When a defect pair of Fe on the Ga site and interstitial Be in gallium mononitride (charge state 0, Cs symmetry) is calculated with HSE06 at r2SCAN's lattice, the mean distance from Be to 2 N neighbours (for the defect's Be) is 1.612 Å.